Simulation summary

MgZn2Te3 (space group Cc), (010) surface, 6.6 Å film
functional: HSE12s
calculated VBM–CBM gap: 2.6 eV

Sr2MnO3F(100) (space group P4/nmm), 5.7 Å film
functional: HSE06 hybrid DFT
remark: not the ground state; doubtful
calculated VBM–CBM gap: 1.0 eV

Zr2Ta3Ir(10-10) (space group P63/mmc), 9.5 Å film
functional: HSE06 hybrid DFT
calculated VBM–CBM gap: 0.0 eV

Cd2HgC3N6 (space group C2/m)
functional: B1WC
calculated VBM–CBM gap: 2.5 eV

Sc9Bi3CN2 (space group P-3m1)
functional: HSEsol
calculated VBM–CBM gap: 0.0 eV

SrPdF6 (space group R-3m), (11-20) surface, 10.9 Å film
functional: HISS
calculated VBM–CBM gap: 5.1 eV

TiSTe (space group P2/m)
functional: rMS-RPBEl
calculated VBM–CBM gap: 0.0 eV

AgBSe2(110) (space group I-42d), 6.0 Å film
functional: GGA-PBEsol
calculated VBM–CBM gap: 1.4 eV

LiVF4 (space group Cmmm), (100) surface, 9.6 Å film
functional: GGA-PBEsol
calculated VBM–CBM gap: 0.0 eV

LaBiO4, film, in (001) orientation,, about 10 Å thick (on the ordered crystal's own axes), with S for the outermost O
functional: vdW-DF-cx
calculated VBM–CBM gap: 0.3 eV

UPt(11-20) (space group R-3m), 5.7 Å film
functional: r2SCAN meta-GGA
calculated VBM–CBM gap: 0.0 eV
expt.: bulk UPt (phase not stated): band gap = 0 eV (a metal, no gap)

Au2InSn(11-20) (space group R3m), 5.9 Å film
functional: HISS
calculated VBM–CBM gap: 0.0 eV

ErTl (space group Pm-3m)
functional: GGA-PBEsol
calculated VBM–CBM gap: 0.0 eV

LaAuO3(100) (space group P21/m), 3.8 Å film
functional: r2SCAN+rVV10
calculated VBM–CBM gap: 2.0 eV

In5N3As2 (space group R-3m), (11-20) surface, 3.5 Å film
functional: HSE12s
calculated VBM–CBM gap: 1.1 eV

Mo3S2SeTe3 (space group Cm), sheet, 1 layer
functional: r2SCAN+rVV10+SOC
calculated VBM–CBM gap: 1.3 eV

Ag4CuAl3 (space group P2/m)
functional: HSE06 hybrid DFT
calculated VBM–CBM gap: 0.0 eV

Gd2Pd4SiGe3 (space group Amm2)
functional: HSE06 hybrid DFT
calculated VBM–CBM gap: 0.0 eV

VCo2Ga(110) (space group Fm-3m), 6.0 Å film
functional: GGA-PBEsol
calculated VBM–CBM gap: 0.0 eV

W2Mo (space group I4/mmm)
functional: DFT-LDA
calculated VBM–CBM gap: 0.0 eV

Cd2SnSiP4 (space group I-4)
functional: HISS
calculated VBM–CBM gap: 2.4 eV

AlGaGe2S6 (space group P312)
functional: HSE06+D3
calculated VBM–CBM gap: 2.3 eV

Au3Ag3In2 (space group Pmmm)
functional: HSE06 hybrid DFT
calculated VBM–CBM gap: 0.0 eV

Mo2S3Te (space group P2/m)
functional: DFT-LDA
calculated VBM–CBM gap: 0.5 eV